DFT results

1. monoclinic Cs11La13N2Se6S17 (space group Pm, no. 6): r²SCAN shear modulus G 20 GPa, elastic modulus 51 GPa
2. orthorhombic CsRbHf4Zr4N10 (space group Pmma, no. 51): r²SCAN+rVV10 bulk elastic modulus 170 GPa
3. orthorhombic Zr6AgAu2(010) (space group Fmmm, no. 69): GGA-PBEsol vacuum work function 3.9 eV
4. CsPt3Ga4 (space group P4/mmm): RPBE (remark: on (001)) RPBE potential of zero charge U_PZC -2.17 V, EDL capacitance calculated with the RPBE functional 12.0 μF/cm²
5. InAlP2 (space group I-42d), neutral In vacancy: r²SCAN+rVV10 M_tot(with vacancy) − M_tot(pristine) 3 Bohr magnetons
6. trigonal Ba2SrMgTa2O9 (space group P-3m1, no. 164): r²SCAN shear modulus G 92 GPa, elastic modulus 229 GPa
7. monoclinic AsSeBr (space group P2_1/c, no. 14): HSE theoretical direct band gap 2.32 eV, theoretical band gap with SOC 2.26 eV
8. monoclinic RbKSnO3 (space group C2/c, no. 15): r²SCAN magnetic moment 0.0 μ_B/atom
9. tetragonal Ti6Sn2H (space group I4/mmm, no. 139): r²SCAN volume per atom 16 Å^3/atom
10. orthorhombic CuSeO4 (space group Pnma, no. 62): r²SCAN+U+rVV10 calculated density 4.73 g/cm^3, energy relative to competing phases -55 meV per atom
11. NdNiO3 (space group Pnma): r²SCAN E_form -2.5 eV atom⁻¹
12. orthorhombic TaPt3 (space group Pmmn, no. 59): r²SCAN shear modulus G 97 GPa, elastic modulus 261 GPa
13. monoclinic MgZnAlO2(BO3) (space group P2/m, no. 10), (100) slab: r²SCAN (remark: may be polar) surface energy σ 1.8 J/m^2
14. LiBaGaN2 (space group P21/c): TASK theoretical offset of the lowest direct gap above the band gap from the TASK meta-GGA 0.08 eV
15. trigonal CsCu5AuP2 (space group P3m1, no. 156): r²SCAN shear modulus G 22 GPa, elastic modulus 59 GPa
16. Lu3TaO7 (space group C2221): r²SCAN volume per atom 13 Å^3/atom
17. cubic Mn3FeOs4 (space group Im-3m, no. 229): r²SCAN calculated density 15.21 g/cm^3, energy relative to competing phases 84 meV per atom, crystal binding energy relative to isolated atoms 5.81 eV atom⁻¹, DOS at the Fermi level 0.36 per eV per atom
18. monoclinic Cu6P2Se5S3 (space group Pm, no. 6): r²SCAN ion-clamped dielectric constant (r²SCAN) 10.39
19. orthorhombic BeThN2 (space group Pnma, no. 62): r²SCAN theoretical E_gap 1.7 eV
20. monoclinic K2Na2Bi2Si2O7(CO3)2 (space group C2, no. 5): r²SCANh volume per atom 14 Å^3/atom
21. Gd4Bi2O9 (space group P-3m1): r²SCAN calculated density 9.04 g/cm^3, crystal binding energy relative to isolated atoms 5.93 eV atom⁻¹
22. kravtsovite (PdAg2S): r²SCAN volume per atom 17 Å^3/atom
23. trigonal Na2BaO2 (space group P-3m1, no. 164): r²SCAN+rVV10 E_form -2.0 eV atom⁻¹
24. hexagonal Ti2W2C3N (space group P6_3/mmc, no. 194): r²SCAN calculated density 10.63 g/cm^3, energy relative to competing phases 10 meV per atom, crystal binding energy relative to isolated atoms 7.45 eV atom⁻¹, DOS at the Fermi level 0.35 per eV per atom